Q: What does transition-state theory on rev-vdW-DF2//r²SCAN+rVV10 give for the reaction Ru(EtCp)(dmpd) → C14H19Ru* + H* (by C-H scission; Ru(EtCp)(dmpd) = (2,4-dimethylpentadienyl)(ethylcyclopentadienyl)ruthenium) at a full inhibitor layer of bis(dimethylamino)dimethylsilane (bound by SiMe2(NMe2)2 → SiC6H17N2* + ½ H2; 1.9 per nm²), less one molecule per cell, on clean Ru(0001) surface (1.57 nm² cell, gas at 10 Pa) (remark: not checked against measurements; an unconfirmed saddle; assumes that the H is carried off; with estimated vibrations)?
A: The log10 of the net rate per site in s⁻¹, ignoring competing reactions (150 °C) is 4.2, the log10 of the net rate per site in s⁻¹, ignoring competing reactions (250 °C) is 4.1 and the log10 of the net rate per site in s⁻¹, ignoring competing reactions (350 °C) is 4.0.

Task: estimate the transition-state theory on rev-vdW-DF2//r²SCAN+rVV10 result for the reaction C4H9S* + H2O → BuSH + OH* at a full inhibitor layer of butanethiol (bound by BuSH + OH* → C4H9S* + H2O; 3.0 per nm²) on hydroxylated ZrO2(-111) in the monoclinic phase, with 4.5 bridging OH/nm² (1.33 nm² cell, gas at 10 Pa) (remark: r2SCAN+rVV10 missed its lab check on layers' densities and losses; the loss may only thin the layer).
Answer: log10 of the net rate per site in s⁻¹, ignoring competing reactions (150 °C) 1.0, log10 of the net rate per site in s⁻¹, ignoring competing reactions (250 °C) 2.0, log10 of the net rate per site in s⁻¹, ignoring competing reactions (350 °C) 2.4 and log10 of the net rate per site in s⁻¹, ignoring competing reactions (450 °C) 2.4

Q: What does transition-state theory on r²SCAN+rVV10 give for the reaction Hf(OtBu)4 → C16H35HfO4* + H* (by C-H scission; Hf(OtBu)4 = tetrakis(tert-butoxo)hafnium) at a full inhibitor layer of butanethiol (bound by BuSH → C4H9* + S* + ½ H2; 2.7 per nm²) on clean W(110) surface (1.48 nm² cell, gas at 10 Pa) (remark: not checked against measurements; an unconfirmed saddle; assumes that the H is carried off; the inhibitors move aside, over an unknown barrier; with estimated vibrations)?
A: The log10 of the net rate per site in s⁻¹, ignoring competing reactions (150 °C) is -14.7, the log10 of the net rate per site in s⁻¹, ignoring competing reactions (250 °C) is -13.3 and the log10 of the net rate per site in s⁻¹, ignoring competing reactions (350 °C) is -12.3.

Task: estimate the transition-state theory on optB88-vdW//r²SCAN+rVV10 result for the reaction Si2H6 → SiH3* + SiH3* on clean (100) surface of Si0.5Ge0.5 with p(2×2) ordering of buckled dimers (1.22 nm² cell, gas at 10 Pa) (remark: r2SCAN+rVV10 missed its lab check on sticking probabilities; a lower path may exist; one random arrangement of the alloy; with estimated vibrations).
Answer: log10 of the net rate per site in s⁻¹, ignoring competing reactions (150 °C) -3.2, log10 of the net rate per site in s⁻¹, ignoring competing reactions (250 °C) -2.6, log10 of the net rate per site in s⁻¹, ignoring competing reactions (350 °C) -2.3 and log10 of the net rate per site in s⁻¹, ignoring competing reactions (450 °C) -2.0

Task: estimate the transition-state theory on r²SCAN+rVV10 result for the reaction [C5H7O2]* + Ru(dmbd)(CO)3 → [C5H7O2]Ru(dmbd)(CO)2* + CO (Ru(dmbd)(CO)3 = tricarbonyl(2,3-dimethylbutadiene)ruthenium) at a full inhibitor layer of acetylacetone (enol) (bound by Hacac → C5H7O2* + ½ H2; 3.4 per nm²), less one molecule per cell, on pristine (100) surface of TiN (1.78 nm² cell, gas at 10 Pa) (remark: not checked against measurements; from a constrained structure, not a true saddle; its electronic state is in doubt; the final products' energy is unknown; with estimated vibrations).
Answer: log10 of the net rate per site in s⁻¹, ignoring competing reactions (150 °C) -29.7, log10 of the net rate per site in s⁻¹, ignoring competing reactions (250 °C) -24.7 and log10 of the net rate per site in s⁻¹, ignoring competing reactions (350 °C) -21.3

Q: What does transition-state theory on rev-vdW-DF2//r²SCAN+rVV10 give for the reaction O-[C5H10F3Si]* + Ru(EtCp)2 → O-Ru(EtCp)* + [C5H10F3Si]EtCp (Ru(EtCp)2 = bis(ethylcyclopentadienyl)ruthenium) at a full inhibitor layer of (dimethylamino)dimethyl(3,3,3-trifluoropropyl)silane (bound by SiMe2(C2H4CF3)(NMe2) + H* → SiC5H10F3* + C2H7N; 0.7 per nm²) on methylated amorphous SiO2 (a model of SiOCH), with 2.8 Si-CH3 and 1.4 OH per nm² (1.45 nm² cell, gas at 10 Pa) (remark: not checked against measurements; a higher saddle may lie on the way; from a constrained structure, not a true saddle; one patch of a glass that a learned potential made; the slab may have a lower form; with estimated vibrations)?
A: The log10 of the net rate per site in s⁻¹, ignoring competing reactions (150 °C) is -36.7, the log10 of the net rate per site in s⁻¹, ignoring competing reactions (250 °C) is -28.9 and the log10 of the net rate per site in s⁻¹, ignoring competing reactions (350 °C) is -23.7.

Task: estimate the transition-state theory on ωB97M-V//r²SCAN+rVV10 result for the reaction Mo(CO)6 → Mo(CO)5* + CO at a full inhibitor layer of hexafluoroacetylacetone (enol) (bound by Hhfac + OH* → C5HO2F6* + H2O; 2.7 per nm²), less one molecule per cell, on amorphous Al2O3 surface with an OH density of 7.2 nm⁻² (1.11 nm² cell, gas at 10 Pa) (remark: not checked against measurements; an unconfirmed saddle; one patch of a glass that a learned potential made; the slab has a lower form; with estimated vibrations).
Answer: log10 of the net rate per site in s⁻¹, ignoring competing reactions (150 °C) -16.7, log10 of the net rate per site in s⁻¹, ignoring competing reactions (250 °C) -13.6 and log10 of the net rate per site in s⁻¹, ignoring competing reactions (350 °C) -11.4

Q: What does transition-state theory on rev-vdW-DF2//r²SCAN+rVV10 give for the reaction SiH3Me → SiH2Me* + H* (opening one of the surface's Si-Si bonds; SiH3Me = methylsilane) on H-terminated Si(110) (one H per top-layer Si atom) (1.25 nm² cell, gas at 10 Pa) (remark: this method missed its lab check on sticking probabilities; the product can fall back, so it assumes a further step that takes 1 s; with estimated vibrations)?
A: The log10 of the net rate per site in s⁻¹, ignoring competing reactions (150 °C) is -26.0, the log10 of the net rate per site in s⁻¹, ignoring competing reactions (250 °C) is -21.0, the log10 of the net rate per site in s⁻¹, ignoring competing reactions (350 °C) is -19.2 and the log10 of the net rate per site in s⁻¹, ignoring competing reactions (450 °C) is -18.2.

Task: estimate the transition-state theory on r²SCAN+rVV10 result for the reaction CH3O3S* + H* → MeSO3H at a full inhibitor layer of methanesulfonic acid (bound by MeSO3H + OH* → CH3SO3* + H2O; 4.2 per nm²) on amorphous HfO2 surface with an OH density of 6.7 nm⁻² (1.19 nm² cell) (remark: this method missed its lab check on layers' densities and losses; a higher saddle may lie on the way; one patch of a glass that a learned potential made; the loss may only thin the layer).
Answer: log10 of the net rate per site in s⁻¹, ignoring competing reactions (150 °C) -8.7, log10 of the net rate per site in s⁻¹, ignoring competing reactions (250 °C) -3.5, log10 of the net rate per site in s⁻¹, ignoring competing reactions (350 °C) 0.1 and log10 of the net rate per site in s⁻¹, ignoring competing reactions (450 °C) 2.6

Q: What does transition-state theory on r²SCAN+rVV10 give for the reaction HfCp2Cl2 → C10H9Cl2Hf* + H* (by C-H scission; HfCp2Cl2 = dichlorobis(cyclopentadienyl)hafnium) on clean Cu(111) surface (0.88 nm² cell, gas at 10 Pa) (remark: this method missed its lab check on sticking probabilities; assumes that the H is carried off)?
A: The log10 of the net rate per site in s⁻¹, ignoring competing reactions (150 °C) is -1.3, the log10 of the net rate per site in s⁻¹, ignoring competing reactions (250 °C) is -1.3, the log10 of the net rate per site in s⁻¹, ignoring competing reactions (350 °C) is -1.3 and the log10 of the net rate per site in s⁻¹, ignoring competing reactions (450 °C) is -1.2.

Task: estimate the transition-state theory on r²SCAN+rVV10 result for the reaction Hf(NEtMe)4 → C12H31HfN4* + H* (by C-H scission, with further changes of bonds; Hf(NEtMe)4 = tetrakis(ethylmethylamido)hafnium) on clean (001) surface of C54-TiSi2 (1.57 nm² cell, gas at 10 Pa) (remark: this method missed its lab check on sticking probabilities; assumes that the H is carried off; includes a rearrangement of the surface; other bonds change too; the slab has a lower form).
Answer: log10 of the net rate per site in s⁻¹, ignoring competing reactions (150 °C) -0.3, log10 of the net rate per site in s⁻¹, ignoring competing reactions (250 °C) 2.0, log10 of the net rate per site in s⁻¹, ignoring competing reactions (350 °C) 3.4 and log10 of the net rate per site in s⁻¹, ignoring competing reactions (450 °C) 3.9

Q: What does transition-state theory on optB88-vdW//r²SCAN+rVV10 give for the reaction [CH2O]* + Mo(cht)(CO)3 → [CH2O]Mo(cht)(CO)2* + CO (Mo(cht)(CO)3 = tricarbonyl(cycloheptatriene)molybdenum) at a full inhibitor layer of trimethoxy(propyl)silane (bound by Si(nPr)(OMe)3 → SiC5H13O2* + CH2O* + ½ H2; 2.0 per nm²) on clean Mo(110) surface (1.54 nm² cell, gas at 10 Pa) (remark: not checked against measurements; a spectator ligand has slipped on or left its metal; no saddle was found; the products lie above the transition state; with estimated vibrations)?
A: The log10 of the net rate per site in s⁻¹, ignoring competing reactions (150 °C) is -27.8, the log10 of the net rate per site in s⁻¹, ignoring competing reactions (250 °C) is -22.4 and the log10 of the net rate per site in s⁻¹, ignoring competing reactions (350 °C) is -18.7.

Q: What does transition-state theory on ωB97M-V//r²SCAN+rVV10 give for the reaction N-H* + Ru(EtCp)2 → N-Ru(EtCp)* + EtCpH (Ru(EtCp)2 = bis(ethylcyclopentadienyl)ruthenium) at a full inhibitor layer of butylamine (bound by BuNH2 → C4H11N*; 1.7 per nm²) on amorphous Si3N4 with surface densities of 4.3 NH2 and 4.3 NH per nm² (1.16 nm² cell, gas at 10 Pa) (remark: not checked against measurements; an unconfirmed saddle; its edge-sharing tetrahedra may be unusually reactive; one patch of a glass that a learned potential made; the slab has a lower form; with estimated vibrations)?
A: The log10 of the net rate per site in s⁻¹, ignoring competing reactions (150 °C) is -23.5, the log10 of the net rate per site in s⁻¹, ignoring competing reactions (250 °C) is -19.1 and the log10 of the net rate per site in s⁻¹, ignoring competing reactions (350 °C) is -16.2.

Task: estimate the transition-state theory on optB88-vdW//r²SCAN+rVV10 result for the reaction O-H* + GeH4 → O-GeH3* + H2 on amorphous Si2N2O with 1.7 NH2, 3.4 OH and 3.4 NH per nm² (1.18 nm² cell, gas at 10 Pa) (remark: r2SCAN+rVV10 missed its lab check on sticking probabilities; its edge-sharing tetrahedra may be unusually reactive; one patch of a glass that a learned potential made; the slab has a lower form).
Answer: log10 of the net rate per site in s⁻¹, ignoring competing reactions (150 °C) -12.4, log10 of the net rate per site in s⁻¹, ignoring competing reactions (250 °C) -9.8, log10 of the net rate per site in s⁻¹, ignoring competing reactions (350 °C) -8.0 and log10 of the net rate per site in s⁻¹, ignoring competing reactions (450 °C) -6.8

Q: What does transition-state theory on r²SCAN+rVV10 give for the reaction Ru(EtCp)2 → Ru(EtCp)* + EtCp* (Ru(EtCp)2 = bis(ethylcyclopentadienyl)ruthenium) at a full inhibitor layer of aniline (bound by aniline → C6H6N* + ½ H2; 2.0 per nm²) on bare Co(0001) (1.47 nm² cell, gas at 10 Pa) (remark: not checked against measurements; from a constrained structure, not a true saddle; the inhibitors move aside, over an unknown barrier; the product can fall back, so it assumes a further step that takes 1 s; with estimated vibrations)?
A: The log10 of the net rate per site in s⁻¹, ignoring competing reactions (150 °C) is -13.1, the log10 of the net rate per site in s⁻¹, ignoring competing reactions (250 °C) is -11.9 and the log10 of the net rate per site in s⁻¹, ignoring competing reactions (350 °C) is -12.0.

Task: estimate the transition-state theory on HSE06-D3(BJ)//r²SCAN+rVV10 result for the reaction O-[C3H9Si]* + Hf(NMe2)4 → O-Hf(NMe2)3* + [C3H9Si]NMe2 (Hf(NMe2)4 = tetrakis(dimethylamido)hafnium) at a full inhibitor layer of (dimethylamino)trimethylsilane (bound by SiMe3(NMe2) + H* → SiC3H9* + C2H7N; 3.9 per nm²), less one molecule per cell, on amorphous Ta2O5 surface with an OH density of 4.7 nm⁻² (1.27 nm² cell, gas at 10 Pa) (remark: not checked against measurements; from a constrained structure, not a true saddle; one patch of a glass that a learned potential made; the slab has a lower form; with estimated vibrations).
Answer: log10 of the net rate per site in s⁻¹, ignoring competing reactions (150 °C) -24.2, log10 of the net rate per site in s⁻¹, ignoring competing reactions (250 °C) -20.7 and log10 of the net rate per site in s⁻¹, ignoring competing reactions (350 °C) -18.2

Task: estimate the transition-state theory on optB88-vdW//r²SCAN+rVV10 result for the reaction [C2H4O]H* + HfCl4 → [C2H4O]HfCl3* + HCl at a full inhibitor layer of ethanol (bound by EtOH → C2H5O* + ½ H2; 4.2 per nm²) on clean Pt(111) surface (1.67 nm² cell, gas at 10 Pa) (remark: not checked against measurements; from a constrained structure, not a true saddle; the reference layer relaxed to a lower form; with estimated vibrations).
Answer: log10 of the net rate per site in s⁻¹, ignoring competing reactions (150 °C) -0.4, log10 of the net rate per site in s⁻¹, ignoring competing reactions (250 °C) 1.9 and log10 of the net rate per site in s⁻¹, ignoring competing reactions (350 °C) 1.8

Q: What does transition-state theory on optB88-vdW//r²SCAN+rVV10 give for the reaction Ru(dmbd)(CO)3 → Ru(dmbd)(CO)2* + CO (Ru(dmbd)(CO)3 = tricarbonyl(2,3-dimethylbutadiene)ruthenium) on AlN(0001), with NH2 on three in four of the top Al atoms and NH3 on the rest (1.00 nm² cell, gas at 10 Pa) (remark: r2SCAN+rVV10 missed its lab check on sticking probabilities; a lower path may exist; the polar slab has an unscreened field; the saddle may be that of another motion)?
A: The log10 of the net rate per site in s⁻¹, ignoring competing reactions (150 °C) is -12.0, the log10 of the net rate per site in s⁻¹, ignoring competing reactions (250 °C) is -9.7, the log10 of the net rate per site in s⁻¹, ignoring competing reactions (350 °C) is -8.1 and the log10 of the net rate per site in s⁻¹, ignoring competing reactions (450 °C) is -6.9.

Task: estimate the transition-state theory on optB88-vdW//r²SCAN+rVV10 result for the reaction C5H13O3Si* + H2O → C5H14O3Si + OH* at a full inhibitor layer of trimethoxy(propyl)silane (bound by Si(nPr)(OMe)3 + H* → SiC5H13O2* + CH4O; 2.0 per nm²) on amorphous TiO2 surface with an OH density of 4.1 nm⁻² (1.46 nm² cell, gas at 10 Pa) (remark: r2SCAN+rVV10 missed its lab check on layers' densities and losses; one patch of a glass that a learned potential made; the loss may only thin the layer; the reference surface relaxed to a lower form; with estimated vibrations).
Answer: log10 of the net rate per site in s⁻¹, ignoring competing reactions (150 °C) -10.0, log10 of the net rate per site in s⁻¹, ignoring competing reactions (250 °C) -6.6, log10 of the net rate per site in s⁻¹, ignoring competing reactions (350 °C) -4.4 and log10 of the net rate per site in s⁻¹, ignoring competing reactions (450 °C) -2.8

Q: What does transition-state theory on HSE06-D3(BJ)//r²SCAN+rVV10 give for the reaction O-H* + Ru(tmm)(CO)3 → O-Ru(CO)3(tmm·H)* (Ru(tmm)(CO)3 = tricarbonyl(trimethylenemethane)ruthenium) on amorphous MoO3 with 4.1 OH per nm² (a model of molybdenum's native oxide) (1.46 nm² cell, gas at 10 Pa) (remark: r2SCAN+rVV10 missed its lab check on sticking probabilities; one patch of a glass that a learned potential made; the product can fall back, so it assumes a further step that takes 1 s)?
A: The log10 of the net rate per site in s⁻¹, ignoring competing reactions (150 °C) is -0.2, the log10 of the net rate per site in s⁻¹, ignoring competing reactions (250 °C) is -1.2, the log10 of the net rate per site in s⁻¹, ignoring competing reactions (350 °C) is -3.1 and the log10 of the net rate per site in s⁻¹, ignoring competing reactions (450 °C) is -4.5.

Q: What does transition-state theory on ωB97M-V//r²SCAN+rVV10 give for the reaction Mo(CO)6 → Mo(CO)5* + CO on amorphous InGaZnO4 surface with an OH density of 6.9 nm⁻² (1.16 nm² cell, gas at 10 Pa) (remark: r2SCAN+rVV10 missed its lab check on sticking probabilities; one patch of a glass that a learned potential made; the slab has a lower form)?
A: The log10 of the net rate per site in s⁻¹, ignoring competing reactions (150 °C) is -5.2, the log10 of the net rate per site in s⁻¹, ignoring competing reactions (250 °C) is -4.3, the log10 of the net rate per site in s⁻¹, ignoring competing reactions (350 °C) is -3.6 and the log10 of the net rate per site in s⁻¹, ignoring competing reactions (450 °C) is -3.1.